{"formula": "MnCoLi2", "sg": "P4/mmm", "xc": "RPA@PBEsol", "remark": "doubtful: it includes the strain energy of another functional's geometry", "formation energy from the elements [eV per atom]": 0.31}
{"formula": "Ag2BiGaS4", "sg": "I-42m, tetragonal", "xc": "WC", "remark": "doubtful: it includes the strain energy of another functional's geometry", "formation energy from the elements [eV per atom]": -0.30}